MgSO4 (space group I-4), (100) surface, 10.4 Å film
functional: DFT-HSE06
average nearest-neighbor distance: 1.536 Å
film thickness (nucleus to nucleus): 9.349 Å
shortest interatomic distance d$_{min}$: 1.410 Å

Ti$_3$La$_4$O$_{12}$ (space group R$\bar{3}$, #148), Au replacing Ti (site 1 of 2), 1 of 6 replaced
functional: rMS-RPBEl
net spin magnetization integrated over the cell: 1 μB
maximum atom-resolved spin moment: 0.347 μB

Mo$_3$WSe$_6$Te$_2$ (space group Cm, #8), As replacing Se (site 1 of 3), 1 of 12 replaced
functional: DFT-PBEsol
remark: doubtful: it includes the strain energy of another functional's geometry
substitution energy: 1.4 eV

Zn$_3$CdS$_3$Te (space group P3m1, #156), neutral Zn vacancy defect (site 3 of 6), 48 atoms per supercell, pure elements as reference
functional: MACE-MPA-0 (machine-learned potential)
E$_{form}$: 3.4 eV

NiCo$_2$Ir$_3$La$_{18}$ (space group P$\bar{1}$, #2)
functional: DFT-HSE06
remark: doubtful: it includes the strain energy of another functional's geometry
formation energy from the elements: -0.2 eV/atom

AlCu$_5$ (space group P$\bar{6}$2m, #189), (10$\bar{1}$0) slab, 7.6 Å thick film
functional: DFT-PBEsol
surface energy per unit area: 1.9 J m-2

ZrHfAg$_2$Sc$_2$S$_8$ (space group C2/m, #12)
functional: DFT (LDA)
remark: doubtful: it includes the strain energy of another functional's geometry
energy relative to the composition-weighted average of ScAgZrS$_4$ and ScAgHfS$_4$ in their Imma forms: 0.187 meV atom⁻¹

ZnHgCdSe$_3$ (space group P3m1, #156)
functional: DFT-r2SCAN
unit cell dimension a: 4.232 Å
c lattice constant: 20.93 Å

TiNiAl5 (space group P4/mmm), Zn substituting for Ni, 1 in 4
functional: DFT-r2SCAN
DOS within ~0.4 eV of E$_F$: 0.468 states/eV per atom

La3Ag2Zn (space group P4/mmm), (101) surface, 10.6 Å film
functional: r2SCAN+SOC
surface energy per unit area: 1.1 J m-2

SnSb2Te4 (space group R-3m), Cu substituting for Sn, 1 in 4
functional: DFT-HSE06
remark: doubtful: it includes the strain energy of another functional's geometry
substitution energy: 0.8 eV

CdAg$_2$SiSeTe$_3$ (space group Cm, #8), (010) slab, 8.8 Å thick film
functional: DFT-r2SCAN
surface energy per unit area: 0.4 J m-2

WTiN (space group I4$_1$md, #109), (110) slab, 4.5 Å thick film
functional: r2SCAN+SOC
surface energy per unit area: 3.0 J m-2

InCuY$_4$ (space group P2$_1$/m, #11)
functional: PET-MAD-S 1.6 (machine-learned potential)
formation energy from the elements: -0.3 eV/atom

Sn$_3$PtRh$_2$La$_3$ (space group P$\bar{6}$2m, #189)
functional: DFT-HSE06
calculated energy gap: 0.0 eV

Sn$_2$PtPd$_2$ (space group Cmc2$_1$, #36)
functional: r2SCAN+D3(BJ)-ATM
DOS within ~0.2 eV of E$_F$: 0.326 states/eV per atom

TiNbS$_2$Se$_2$ (space group C2/m, #12)
functional: DFT-HSE06
DOS within ~0.4 eV of E$_F$: 0.364 states/eV per atom

Ni$_5$Ta$_2$ (space group Ibam, #72), (010) slab, 10.9 Å thick film
functional: DFT-HSE06
remark: doubtful: it includes the strain energy of another functional's geometry
surface energy per unit area: 2.4 J m-2

Sr$_2$Cs$_2$PAs (space group P4mm, #99), neutral Sr vacancy defect, 24 atoms per supercell
functional: HISS
calculated width of the largest electronic gap close to E$_F$: 1.134 eV
calculated E$_{gap}$ (HOMO-LUMO): 0.000 eV
net spin magnetization integrated over the cell: 2 μB
maximum atom-resolved spin moment: 0.387 μB

MgCaGe (space group P4/nmm, #129), (001) slab, 14.6 Å thick film
functional: PET-OMat-S+D3(BJ) (machine-learned potential)
surface energy per unit area: 0.7 J m-2

RhMg$_2$Sr (space group R3m, #160), Ca replacing Mg (site 1 of 2), 1 of 16 replaced
functional: optPBE-vdW
substitution energy: 0.2 eV

Al$_4$Cu$_2$Co (space group C2/m, #12)
functional: DFT-HSE06
DOS within ~0.4 eV of E$_F$: 0.315 states/eV per atom

MnPt$_7$Ge$_2$Bi$_2$ (space group I4/mmm, #139), neutral interstitial N, 24 atoms per supercell
functional: WC
DOS within ~0.4 eV of E$_F$: 0.480 states/eV per atom
spin polarisation in the vicinity of the Fermi level: 13.85 %
net spin magnetization integrated over the cell: 8.052 μB
maximum atom-resolved spin moment: 3.798 μB

Zn$_4$Cd$_2$S$_2$TeSe$_3$ (space group Cm, #8)
functional: PET-MAD-S 1.6 (machine-learned potential)
B$_0$: 57 GPa